Task: estimate the PBEsol+D3(BJ) result for the (110) facet of LiAg2Cd in Fm-3m, No. 225 (6.9 Å film) (remark: doubtful).
Answer: D(E) averaged from about 0.2 eV below to about 0.2 eV above E_F 0.378 states/eV per atom

Q: What does DFT-PBE give for CsKNa2 in P4/mmm, No. 123?
A: The E_form is 0.03 eV/atom.

Task: estimate the DFT-PBE result for a neutral Mg vacancy (site 2 of 2) in Mg2GeSiO6 in R3 (40-atom cell).
Answer: calculated largest E_g near the Fermi energy 4.186 eV and calculated E_gap (HOMO-LUMO) 0.000 eV

Task: estimate the DFT-r2SCAN result for the (11-20) facet of B2NP in R3m, No. 160 (8.7 Å film).
Answer: electron affinity χ 4.46 eV

Q: What does DFT-r2SCAN give for La2Zn6Sn3 in P-62m, No. 189?
A: The calculated E_g is 0.00 eV.

Q: What does DFT-PBEsol give for the (100) facet of MnCoB2 in Pmn2_1, No. 31 (4.5 Å film)?
A: The calculated E_g is 0.00 eV.

Q: What does DFT (LDA) give for a neutral Zn-site vacancy (site 2 of 2) in MgZn2S3 in P3m1, No. 156 (under +1% of biaxial strain in the (0001) plane ({111} on the underlying cubic axes), 24-atom cell) (remark: doubtful)?
A: The total spin magnetic moment of the cell is 0.455 μB and the maximum spin magnetic moment on a single atom is 0.076 μB.

Task: estimate the DFT-PBE result for Ta2W2Mo in I4mm (remark: without LO-TO splitting).
Answer: highest-frequency Γ mode without LO–TO splitting 242 cm⁻¹

Q: What does DFT-PBEsol give for the (100) facet of Fe2Ni3 in C2/m, No. 12 (10.8 Å film)?
A: The calculated E_g is 0.00 eV.

Q: What does DFT-PBE give for Al on the Zn site in Zn2La in Fd-3m, No. 227 (6.25% Al)?
A: The lattice parameter a is 7.997 Å, the average distance from the dopant site to its 6 nearest neighbors is 2.834 Å and the per-atom volume change ΔV/V_0 is -0.078 %.

Q: What does DFT-PBE give for a (311) surface slab of Au (gold) (about 12 Å thick, with Fe for the outermost Au)?
A: The net magnetic moment μ is 0.65 Bohr magnetons per atom.

Q: What does DFT-PBE give for the (010) facet of Pd2Zn in Pnma, No. 62 (8.4 Å film)?
A: The vacuum work function is 4.63 eV.

Task: estimate the PBE+D3(BJ) result for a 2D sheet of InGaSe2 in R3m, No. 160 (3 layers) (remark: doubtful).
Answer: ionisation energy 5.63 eV

Task: estimate the PET-OMAD-S (machine-learned potential) result for PdSeS in Pca21.
Answer: E_form -0.30 eV/atom

Task: estimate the LAK result for the (0001) surface of corundum-type In2O3 in R-3c (7.3 Å film).
Answer: electron affinity χ 4.55 eV
Experimentally, In2O3 (Ia-3) has an electron affinity of 4.5 eV.

Task: estimate the DFT-r2SCAN result for the (010) facet of Li3AlGa2S3Se3 in Cm, No. 8 (16.5 Å film).
Answer: E_surf 0.32 J/m2